Formula & Symmetry & System & Theory & Remark & Result \\
\hline
CdZn2 intermetallic & P6/mmm & - & GGA-PBEsol & doubtful & mean Fermi velocity 12.71 10⁵ m/s \\
HfMoN2 & P-3m1 & +2% biaxial strain in the (11-20) plane & r²SCAN+rVV10 & doubtful & mean Fermi velocity 3.328 10⁵ m/s \\
NiAg3 & P4/mmm & -1.5% uniaxial strain along [110], other dimensions held & GGA-PBEsol & - & mean Fermi velocity 5.494 10⁵ m/s; energy relative to the unstrained cell 1.967 meV/atom; uniaxial stress, positive in tension -2.774 GPa \\
AgScOSe & Pmm2 & at 2 GPa & PBE+D3(BJ) & doubtful & mean Fermi velocity 5.024 10⁵ m/s \\
Br1 Co2 P1 & P-6m2 & biaxial ε∥ = -1%, (0001) plane & GGA-PBE & - & mean Fermi velocity 2.110 10⁵ m/s; energy relative to the unstrained cell 2.071 meV/atom; mean in-plane stress, positive in tension -2.288 GPa \\
As1 Au1 Cl1 In1 & P3m1 & - & DFT-LDA & doubtful & mean Fermi velocity 3.916 10⁵ m/s \\
Co1 O1 Pt1 Se1 & R3m & +1.5% [11-20] uniaxial strain & GGA-PBE & - & mean Fermi velocity 3.136 10⁵ m/s; energy relative to the unstrained cell 0.992 meV/atom; uniaxial stress, positive in tension 1.573 GPa \\
AgZr2 intermetallic & I4/mmm & - & GGA-PBE & doubtful & mean Fermi velocity 4.053 10⁵ m/s \\
hcp Pd & P63/mmc & biaxial ε∥ = -1%, (10-10) plane & GGA-PBEsol & doubtful & mean Fermi velocity 2.475 10⁵ m/s \\
NaCl-type AgF & - & +1% equibiaxial strain in (110), other strain components zero & AM05 & - & mean Fermi velocity 2.081 10⁵ m/s; energy relative to the unstrained cell 0.556 meV/atom; mean in-plane stress, positive in tension 1.258 GPa \\
WC & P63mc & on the lattice of WN & GGA-PBE & - & mean Fermi velocity 3.803 10⁵ m/s \\
C1 Pb1 Sn1 Ti1 & Pmm2 & - & PBE+D3(BJ) & doubtful & mean Fermi velocity 4.045 10⁵ m/s \\
CoAl & R-3m & +1% biaxial strain in the (0001) plane & GGA-PBE & - & mean Fermi velocity 2.621 10⁵ m/s; spin polarisation near the Fermi level -44.14 %; largest spin moment on one atom 1.427 μB; energy relative to the unstrained cell 2.111 meV/atom; mean in-plane stress, positive in tension 2.631 GPa \\
In2NSb & R3m & +1.5% uniaxial strain along [11-20] & GGA-PBEsol & doubtful & mean Fermi velocity 5.172 10⁵ m/s \\
NaPb intermetallic & P4/mmm & - & DFT-LDA & doubtful & mean Fermi velocity 10.56 10⁵ m/s \\
tin cadmium selenide (SnCdSe2) & P4/mmm & -2.4% [001] uniaxial strain & MS2 & doubtful & mean Fermi velocity 6.980 10⁵ m/s \\
CoAl3 intermetallic & Pm-3m & - & AM05 & doubtful & mean Fermi velocity 5.474 10⁵ m/s \\
face-centered cubic Cd & - & - & r²SCAN+D3(BJ) & doubtful & mean Fermi velocity 14.94 10⁵ m/s \\
C1 Hf1 Se1 Zr1 & R3m & - & GGA-PBE & doubtful & mean Fermi velocity 5.339 10⁵ m/s \\
CuGa intermetallic & P4/mmm & - & r²SCAN & doubtful & mean Fermi velocity 10.49 10⁵ m/s \\
GaAlNAs & P3m1 & -2.4% biaxial strain in the (0001) plane & GGA-PBEsol & doubtful & mean Fermi velocity 4.312 10⁵ m/s \\
Pt3Cd & Pm-3m & - & AM05 & doubtful & mean Fermi velocity 3.876 10⁵ m/s \\
Mn2CoNi intermetallic & P4/mmm & - & GGA-PBEsol & doubtful & mean Fermi velocity 2.557 10⁵ m/s \\
TaTiCN & P3m1 & - & optB86b-vdW & doubtful & mean Fermi velocity 3.666 10⁵ m/s \\